| Compound | Space group | System | Theory | Remark | Result |
|---|---|---|---|---|---|
| gas-phase dissociative ionization e⁻ + RuCpH(CO)2 → RuH(CO)2 + Cp⁺ + 2 e⁻ | - | - | ωB97M-V//ωB97X-D3(BJ) | not checked against measurements | Eth (thermochemical, 0 K) 12.84 eV |
| Si at the Σ5 (001) twist GB in fcc Ir | - | one solute atom per 0.74 nm² | RPBE | the same calculation in r2SCAN missed its lab check | segregation energy at the most stable site, relative to a substitutional site in bulk Ir (negative = favorable segregation) -0.73 eV |
| reaction Ti(N(CH3)2)2(NH2)Cl* → Ti(N(CH3)2)2(NH)Cl* + H* on N/Ti-terminated TiN(100) | - | - | RPBE//rev-vdW-DF2 | - | reaction barrier measured from the adsorbed reactant 1.22 eV |
| Ru_ad on free-standing ML h-BN | - | - | hybrid DFT (HSE06) | the spin is unsure; such sites, shapes and spins missed their lab check | μ_spin, net, at charge -1 3 μB |
| monoclinic hafnium dioxide | P21/c | complex formed by Sn at the Hf position and an O monovacancy (Sn_Hf–V_O), on the O site with 3 Hf neighbours at a mean 2.08 Å, net spin 1 μB at charge -1 and 0 μB at charge -2 | hybrid DFT (HSE06) | the host also self-traps holes; such energies were too low in their lab check | vertical photoluminescence energy for hole capture at charge -2 4.33 eV |
| gaseous Hacac | - | name: acetylacetone (enol) | ωB97X-D3(BJ) | - | zero-point energy EZP 3.366 eV |
| a-In–Ga–Zn–O with cation ratio In:Ga:Zn = 10:1:1 | - | In atom (neighbours O at 2.13, 2.16, 2.23, 2.23 and 2.51 Å; H at 1.85 Å; nearest metal In at 3.27 Å; 1.85 Å from the defect) at an O vacancy holding one H (charge -1; as H on metal; the missing O was bonded to 3 In; nearest metals In at 2.1 Å, In at 2.1 Å, In at 3.1 Å, In at 3.6 Å and Ga at 3.7 Å) | LAK ΔSCF on r2SCAN geometries | not checked against measurements; a learned potential made the glass; it may ionize in a larger cell; metals trap two of the electrons, and in HSE06 such forms are almost never as stable as charge +1; includes a lasting rearrangement of the glass; without the cell's charged background, about 0.2 eV higher per unit of positive charge | In 3d core-level shift (CLS) from the mean In binding energy in the pristine film -0.02 eV |
| P substituting for one Nb atom at a depth of 1.2 Å in Si-terminated NbSi2(10-12) | - | P relaxes off the site | BEEF-vdW on rescaled rev-vdW-DF2 geometries | the same calculation in rev-vdW-DF2 missed its lab check on pure metals | substitutional incorporation energy (P source: gaseous PH3 minus 3/2 H2, Nb sink: crystalline Nb) 1.79 eV |
| reaction cyclo[C(CH3)(SiH2)CHCHCHCH]* → (MeCp)* + SiH2* on Sc/Si-terminated ScSi(010) (axes c < a < b) | - | - | rev-vdW-DF2 | not checked against measurements; the program warned about an electronic state | reaction energy relative to isolated adsorbed species, without coadsorbate interactions -1.25 eV |
| H-terminated Si(111) (one H per surface Si atom) | - | etch step (*Si)3Si(OH) + H2O(g) + H2O(g) → (*Si)2Si(OH)2 + *SiH + H2O(g) (H2O breaking the Si-Si back bond, with a second H2O as the proton's relay), 1.15 nm² cell | transition-state theory on HSE06-D3(BJ)//r2SCAN+rVV10 with a CCSD(T) cluster correction | r2SCAN+rVV10 missed its lab check on barriers | base-10 logarithm of the first-order rate constant in s⁻¹ for reaction of the adsorbed reactant at 25 °C -34.6; base-10 logarithm of the first-order rate constant in s⁻¹ for reaction of the adsorbed reactant at 250 °C -15.3; base-10 logarithm of the first-order rate constant in s⁻¹ for reaction of the adsorbed reactant at 600 °C -5.0 |
| Ag/1T-SnS2 monolayer with one upper-face S monovacancy (one Ag atom, no substrate) | - | - | rev-vdW-DF2 on r2SCAN+rVV10 geometries | not checked against measurements | penetration barrier from above, relative to the landing site 1.33 eV; crossing barrier from the lower face to the upper face, with the landed adatom as initial state 1.37 eV |
| methylated amorphous SiO2 (a model of SiOCH), with 2.8 Si-CH3 and 1.4 OH per nm², carrying the product of O-H* + Mo(NtBu)2(NMe2)2 → O-Mo(NtBu)2(NMe2)* + HNMe2 | - | H2 adsorbed, 1.45 nm² cell | optB88-vdW//r2SCAN+rVV10 | not checked against measurements; one patch of a glass that a learned potential made; the reference surface relaxed to a lower form; the slab may have a lower form | energy of molecular adsorption, with negative values meaning bound -0.08 eV |